RPBE gives the bcc Mo(110) / 3.6 H atoms per nm² / bcc Mo(110) junction (listed from the bottom up, close-packed rows parallel) (remark: the same calculation in r2SCAN missed its lab check; an idealized interface) a minimum work of separation of 4.56 J/m2.
GGA-PBEsol predicts that the Σ3 (112)[1-10] symmetric tilt grain boundary in fcc Al (remark: not checked against measurements) has a work of separation of 1.80 J/m2.
RPBE gives the N-intercalated hcp Ru(0001) / hcp Ru(0001) junction at 7 N atoms per nm² (stacking from bottom to top, close-packed rows parallel) (remark: the same calculation in r2SCAN missed its lab check; an idealized interface) a minimum work of separation of 2.30 J/m2.
RPBE predicts that the fcc Cu(111)/H/fcc Cu(111) junction with 7.5 H atoms per nm² (bottom-up layer sequence, 0° between close-packed rows, leads aligned with one another) (remark: the same calculation in r2SCAN missed its lab check; an idealized interface) has a minimum work of separation of 1.49 J/m2.